DFT results

1. sodium cadmium tin sulfide Na<sub>2</sub>CdSnS<sub>4</sub> in C2, geometry: r2SCAN-rVV10: r2SCAN+rVV10 with independent particles and HSE06's gap, where absorption reaches 1 per μm calculated E<sub>g</sub>^opt 3.05 eV
2. Eu<sub>2</sub>O<sub>6</sub>S in C2/c: DFT (LDA) ΔE<sub>f</sub> -2.76 eV atom⁻¹